DFT results

Q: What does PBEsol give for barium niobium molybdenum oxide (Ba3Nb2Mo2O12) (#166)?
A: The shear modulus is 114 GPa and the Young's modulus is 287 GPa.

Q: What does r²SCAN give for lithium strontium osmium oxide (LiSr3OsO6) (#167)?
A: The shear modulus is 57 GPa and the Young's modulus is 145 GPa.

Q: What does r2SCAN+rVV10 give for LiInSe2 (lithium indium selenide) (#166)?
A: The shear modulus is 32 GPa and the Young's modulus is 79 GPa.

Task: estimate the r²SCAN result for barium strontium beryllium phosphide (BaSrBe4P4) (#65).
Answer: shear modulus 47 GPa and Young's modulus 116 GPa

Q: What does r²SCAN give for calcium zirconium oxide (Ca2ZrO4) (#55)?
A: The shear modulus is 74 GPa and the Young's modulus is 187 GPa.

Task: estimate the r2SCAN+U result for Ni3TeO6 (nickel orthotellurate) (#146).
Answer: shear modulus 87 GPa and Young's modulus 224 GPa

Q: What does r²SCAN give for Al2(N3)3N (R-3m)?
A: The shear modulus is 2 GPa and the Young's modulus is 7 GPa.

Task: estimate the r2SCAN+U result for LiV2O2F2 (#109).
Answer: shear modulus 37 GPa and Young's modulus 97 GPa